Calculated properties

Compound & System & Functional & Result \\
\hline
InSb-I & interstitial H atom & r2SCAN+rVV10 & minimum H–Sb interatomic distance in charge state +1 1.76 Å \\
GaSb-I & interstitial H atom & DD-RSH-CAM & minimum H–Sb interatomic distance in charge state +1 1.78 Å; minimum H–Ga interatomic distance in charge state -1 1.65 Å \\